Computed values

| crystal | space group | case | method | remark | result |
|---|---|---|---|---|---|
| LaCu2BiO2S2 | P4mm | - | r²SCAN | - | energy of formation -1.5 eV per atom |
| Ag2SiS3 | Cc | at 4 GPa | PBEsol | - | mean electronic relative permittivity 7.787; long-wavelength refractive index (mean over directions) 2.791 |
| In2AlGaAs2Sb2 | Pm | +3% equibiaxial strain in (001) | PBEsol | - | volume 30 Å³ per atom |
| AgBSe2 | Cc | at 8 GPa | r²SCAN | without LO-TO splitting | top optical phonon 685 cm⁻¹ |